Computed values

- Si on C's site near the interface of SiO2 on 4H-SiC(1-100), 1.0 Å into the 4H-SiC from interface 2, at a site bonded to 4 Si: HISS (remark: one site in one model; its rebonding leaves an atom further out short of a bond; the same calculation in HSE06 missed its lab check) +2/+1 trap level above the valence band edge of 4H-SiC 0.22 eV